Computed values

trigonal MgCd3Se2Te2 (space group #156) | r²SCAN | elastic constant C33: 73.36 GPa | elastic constant C44: 11.72 GPa | Poisson's ratio (Hill average): 0.357 | longitudinal speed of sound in a polycrystal: 3.525 km/s | transverse speed of sound in a polycrystal: 1.661 km/s | elastic Debye temperature: 176.0 K
tetragonal Pd5Ag2Se (space group #107), in the Pd5Ag2Te lattice | GGA-PBEsol | elastic constant C33: 178.1 GPa | elastic constant C44: 34.18 GPa | Poisson's ratio (Hill average): 0.414
tetragonal ScHfAs (space group #129) | r²SCAN | elastic constant C33: 218.8 GPa | elastic constant C44: 61.28 GPa | Poisson's ratio (Hill average): 0.276 | longitudinal speed of sound in a polycrystal: 4.726 km/s | transverse speed of sound in a polycrystal: 2.628 km/s | elastic Debye temperature: 321.7 K
tetragonal Ba2SrInO (space group #123) | HSE | elastic constant C33: 63.16 GPa | elastic constant C44: 28.40 GPa | Poisson's ratio (Hill average): 0.241 | longitudinal speed of sound in a polycrystal: 3.485 km/s | transverse speed of sound in a polycrystal: 2.035 km/s | elastic Debye temperature: 211.9 K
tetragonal Ba4CaO5 (space group #87), in the Sr4CaO5 lattice | r²SCAN | elastic constant C33: 178.6 GPa | elastic constant C44: 30.27 GPa | Poisson's ratio (Hill average): 0.333 | longitudinal speed of sound in a polycrystal: 5.329 km/s | transverse speed of sound in a polycrystal: 2.669 km/s | elastic Debye temperature: 349.4 K
MgCd2HgSe4 (space group P3m1) | GGA-PBEsol | elastic constant C33: 78.33 GPa | elastic constant C44: 12.25 GPa | Poisson's ratio (Hill average): 0.370 | longitudinal speed of sound in a polycrystal: 3.499 km/s | transverse speed of sound in a polycrystal: 1.589 km/s | elastic Debye temperature: 175.8 K
ZrNbPt12Sb2 (space group I4/mmm) | GGA-PBEsol | elastic constant C33: 321.4 GPa | elastic constant C44: 82.56 GPa | Poisson's ratio (Hill average): 0.374 | longitudinal speed of sound in a polycrystal: 4.201 km/s | transverse speed of sound in a polycrystal: 1.883 km/s | elastic Debye temperature: 250.6 K
LaLuCu2O4 (space group P-3m1) | HSE | elastic constant C33: 252.4 GPa | elastic constant C44: 13.62 GPa | Poisson's ratio (Hill average): 0.373 | longitudinal speed of sound in a polycrystal: 4.999 km/s | transverse speed of sound in a polycrystal: 2.248 km/s | elastic Debye temperature: 296.6 K
trigonal Ca2TeF2 (space group #164) | r²SCAN | elastic constant C33: 119.0 GPa | elastic constant C44: 36.23 GPa | Poisson's ratio (Hill average): 0.270 | longitudinal speed of sound in a polycrystal: 4.798 km/s | transverse speed of sound in a polycrystal: 2.692 km/s | elastic Debye temperature: 324.0 K
tetragonal HgCdTe2 (space group #115) | r²SCAN | elastic constant C33: 50.84 GPa | elastic constant C44: 19.76 GPa | Poisson's ratio (Hill average): 0.345 | longitudinal speed of sound in a polycrystal: 2.972 km/s | transverse speed of sound in a polycrystal: 1.444 km/s | elastic Debye temperature: 147.1 K
TaPt6Ga (space group P4/mmm) | GGA-PBEsol | elastic constant C33: 358.4 GPa | elastic constant C44: 112.3 GPa | Poisson's ratio (Hill average): 0.332 | longitudinal speed of sound in a polycrystal: 4.500 km/s | transverse speed of sound in a polycrystal: 2.256 km/s | elastic Debye temperature: 304.7 K
hexagonal Mo4CuGeC2 (space group #187), in the Mo4AuGeC2 lattice | GGA-PBEsol | elastic constant C33: 237.9 GPa | elastic constant C44: 66.23 GPa | Poisson's ratio (Hill average): 0.308 | longitudinal speed of sound in a polycrystal: 5.719 km/s | transverse speed of sound in a polycrystal: 3.013 km/s | elastic Debye temperature: 422.7 K
trigonal ZrTa2SiC4 (space group #156) | HSE | elastic constant C33: 259.3 GPa | elastic constant C44: 50.63 GPa | Poisson's ratio (Hill average): 0.354 | longitudinal speed of sound in a polycrystal: 5.802 km/s | transverse speed of sound in a polycrystal: 2.754 km/s | elastic Debye temperature: 386.9 K
RhTi4Al5 (space group P4/mmm) | GGA-PBEsol | elastic constant C33: 168.0 GPa | elastic constant C44: 119.3 GPa | Poisson's ratio (Hill average): 0.257 | longitudinal speed of sound in a polycrystal: 7.046 km/s | transverse speed of sound in a polycrystal: 4.029 km/s | elastic Debye temperature: 536.3 K
Ba5As2OSe (space group P4/mmm), on the lattice of Ba5Sb2OSe | GGA-PBEsol | elastic constant C33: 52.33 GPa | elastic constant C44: 18.45 GPa | Poisson's ratio (Hill average): 0.226 | longitudinal speed of sound in a polycrystal: 3.405 km/s | transverse speed of sound in a polycrystal: 2.026 km/s | elastic Debye temperature: 202.6 K
tetragonal La4Al2O (space group #139) | GGA-PBEsol | elastic constant C33: 70.96 GPa | elastic constant C44: 2.69 GPa | Poisson's ratio (Hill average): 0.391
tetragonal Hf3B2 (space group #127) | r²SCAN | elastic constant C33: 257.2 GPa | elastic constant C44: 127.7 GPa | Poisson's ratio (Hill average): 0.253 | longitudinal speed of sound in a polycrystal: 4.848 km/s | transverse speed of sound in a polycrystal: 2.788 km/s | elastic Debye temperature: 377.7 K
rhombohedral MoAu3 (space group #166) | r²SCAN | elastic constant C33: 243.2 GPa | elastic constant C44: 31.29 GPa | Poisson's ratio (Hill average): 0.438 | longitudinal speed of sound in a polycrystal: 3.528 km/s | transverse speed of sound in a polycrystal: 1.172 km/s | elastic Debye temperature: 154.6 K
trigonal NaScW2O8 (space group #164) | GGA-PBEsol | elastic constant C33: 42.89 GPa | elastic constant C44: 7.08 GPa | median energy of the optical transitions: 7.448 eV | Poisson's ratio (Hill average): 0.357 | longitudinal speed of sound in a polycrystal: 3.545 km/s | transverse speed of sound in a polycrystal: 1.670 km/s
tetragonal WCo2Pt (space group #123) | AM05 | elastic constant C33: 400.3 GPa | elastic constant C44: 203.2 GPa | Poisson's ratio (Hill average): 0.288 | longitudinal speed of sound in a polycrystal: 5.561 km/s | transverse speed of sound in a polycrystal: 3.036 km/s | elastic Debye temperature: 434.7 K
tetragonal TiW2Al2 (space group #127) | r²SCAN | elastic constant C33: 324.1 GPa | elastic constant C44: 144.3 GPa | Poisson's ratio (Hill average): 0.238 | longitudinal speed of sound in a polycrystal: 5.931 km/s | transverse speed of sound in a polycrystal: 3.478 km/s | elastic Debye temperature: 461.6 K
tetragonal Lu3O4At (space group #123) | r²SCAN | elastic constant C33: 89.97 GPa | elastic constant C44: 12.15 GPa | Poisson's ratio (Hill average): 0.292
hexagonal LaRhP (space group #194) | r²SCAN | elastic constant C33: 160.7 GPa | elastic constant C44: 35.25 GPa | Poisson's ratio (Hill average): 0.353 | longitudinal speed of sound in a polycrystal: 4.894 km/s | transverse speed of sound in a polycrystal: 2.329 km/s | elastic Debye temperature: 284.4 K
tetragonal Hf2MnCdC (space group #123) | GGA-PBEsol | elastic constant C33: 381.8 GPa | elastic constant C44: 89.27 GPa | highest zone-centre vibration of the computed cell: 822.5 cm⁻¹ | Poisson's ratio (Hill average): 0.286 | longitudinal speed of sound in a polycrystal: 5.070 km/s | transverse speed of sound in a polycrystal: 2.776 km/s